When a neutral thallium vacancy (V_Tl) in CaTl₂O₄ [Cmcm] (42-atom supercell) is calculated with r²SCAN, the average outward movement of the atoms coordinating the defect site is 0.185 Å and the largest atomic shift in the host crystal is 0.331 Å.